Calculated properties

DFT (PBEsol) gives ordered Zn$_{0.25}$Cd$_{0.75}$S (P$\bar{4}$3m) an isotropic shear modulus μ (Hill approximation) of 20.58 GPa, a modulus of elasticity (Hill average) of 55.89 GPa, a ΔH$_{mix}$ relative to CdS (F$\bar{4}$3m) and ZnS (F$\bar{4}$3m) of 9.933 meV atom⁻¹, a Poisson's ratio (Hill) of 0.358, a polycrystalline P-wave velocity of 4.430 km/s and a shear sound speed (polycrystalline) of 2.085 km/s.